We ran MACE-MPA-0+D3(BJ) (machine-learned potential) on tetragonal Sr2AlNbO6 (space group I4/m) (uniaxial strain ε = +2.4% along [110]) and found that its energy relative to the unstrained structure is 4.620 meV/atom and its uniaxial stress (tension positive) is 4.998 GPa.